DFT results

Within r²SCAN, rhombohedral Sr4PdO6 (space group #167) is found to have an average volume per atom of 14.8 Å^3/atom.

Within r2SCAN+rVV10, trigonal Cs3Tl2Br9 (space group #164) is found to have an average volume per atom of 35.1 Å^3/atom.